Simulation summary

| crystal | symmetry | case | experiment | functional | remark | surface energy [J/m2] |
|---|---|---|---|---|---|---|
| Mn3Ir | #194 | (10-10) face, t_film = 4.4 Å | - | PBEsol | doubtful | 3.22 |
| SnPbGe2 | #31 | (100) face, t_film = 4.4 Å | - | PBEsol | - | 0.57 |
| hcp Sr | P63/mmc | (10-10) surface, 7.2 Å film | - | SevenNet-l3i5 (machine-learned potential) | - | 0.10 |
| chalcopyrite NaPN2 | - | (110) face, t_film = 10.5 Å | - | PET-OMat-S (machine-learned potential) | - | 1.38 |
| hcp Cu | - | (10-10) face, t_film = 8.7 Å | Cu (Fm-3m): mean surface energy = 1.73 J/m² (at high temperature, zero creep) | WC | doubtful: it includes the strain energy of another functional's geometry | 1.68 |
| hexagonal Y2O3 | #164 | (11-20) face, t_film = 3.6 Å | Y2O3 (cubic, Ia-3): mean surface energy = 1.66 J/m² (surface enthalpy) | LDA | - | 1.54 |
| CoNi2Si6 | #139 | (100) face, t_film = 5.7 Å | - | PBE | doubtful: it includes the strain energy of another functional's geometry | 1.56 |
| ZrSn2 | #70 | (010) face, t_film = 9.7 Å | - | PBE | - | 1.06 |
| B20 NiSi | P213 | (001) surface, 11.2 Å film | - | r2SCAN | - | 0.87 |
| TaN | P-62m | (10-10) surface, 16.3 Å film | - | LDA | - | 3.16 |
| FeCu3 | #123 | (110) face, t_film = 7.2 Å | - | LDA | doubtful: it includes the strain energy of another functional's geometry | 2.51 |
| TaRuCoAl | P4mm | (110) surface, 4.4 Å film | - | revPBE | doubtful: it includes the strain energy of another functional's geometry | 1.86 |